FeCrO₄ (iron chromium oxide) (I4₁md) by PBE+U -> calculated band gap 0.0 eV
CoMnRhS₄ (cobalt manganese rhodium sulfide) (Imma) by r²SCAN -> calculated band gap 0.8 eV
Ta₉W₂B₈ (tantalum tungsten boride) (Immm) by GGA-PBE -> calculated band gap 0.0 eV
PrAsTe (Pnma) by HSE (remark: 4f levels left out) -> calculated band gap 0.4 eV